We ran HSE06 on CuNi2O3 (space group Ama2, orthorhombic) and found that its E_form is -1.2 eV per atom.

When MgHgNi2O4 (space group P-3m1, trigonal) (start: HSE06) is calculated with spin-polarised G₀W₀@HSE06, the E(lowest unoccupied d) − E_CBM (G₀W₀/HSE06) is 3.62 eV.

When CuPt3CrS5 (space group C2/m, monoclinic) is calculated with r2SCAN+rVV10, the largest local moment is 2.80 Bohr magnetons, the saturation magnetisation μ_0M_s is 0.00 T and the ferromagnetic stabilization energy relative to the lowest competing magnetic order is -9 meV per magnetic atom.

When Al3NbO6 (space group P1, triclinic) is calculated with r2SCAN, the density ρ is 4.55 g cm⁻³, the formation energy with respect to competing phases is 55 meV/atom and the cohesive energy is 6.50 eV per atom.

We ran r2SCAN+rVV10 on MgNi2Bi (space group P-4) and found that its density ρ is 8.61 g cm⁻³, its formation energy with respect to competing phases is 158 meV/atom, its cohesive energy is 3.54 eV per atom and its N(EF) is 0.55 per eV per atom.

We ran PBEsol+DMFT at 600 K with a fixed double counting, paramagnetic on V5Mn4C3 (space group I4/mmm) (double counting: fixed, bands: pbesol, kelvin: 600) and found that its calculated paramagnetic-phase band gap from dynamical mean-field theory is 0.0 eV, its ratio of the DMFT effective mass to the band mass is 1.80, its γ per formula unit (DMFT) is 63.1 mJ/(mol K²), its largest screened local moment along one axis from paramagnetic DMFT is 0.90 Bohr magnetons and its maximum DMFT instantaneous local moment √⟨m_z²⟩ is 2.20 Bohr magnetons.

We ran r2SCAN+rVV10 on Sc2VTe4 (space group Cm, monoclinic) and found that its calculated bandgap energy is 0.6 eV.

When GdV (space group C2/m) is calculated with r2SCAN, the cell volume per atom is 24 Å3/atom.

When ZrMnPd6 (space group P4/mmm) is calculated with r2SCAN (remark: the magnetic order is undecided), the largest local moment is 4.26 Bohr magnetons, the saturation magnetisation μ_0M_s is 0.00 T, the magnitude of the spin polarization at the Fermi level is 0.00 % and the ferromagnetic stabilization energy relative to the lowest competing magnetic order is -2 meV per magnetic atom.

We ran r2SCAN on NaCaSb (space group Pnma, orthorhombic) and found that its bulk modulus K is 34 GPa.

We ran r2SCAN on Hf2Ta2HgSi (space group F222, orthorhombic) and found that its shear modulus G is 101 GPa and its Young's modulus is 253 GPa.

When Cu3NiO4 (space group P-1, triclinic) is calculated with r2SCAN+U, the cell volume per atom is 10 Å3/atom.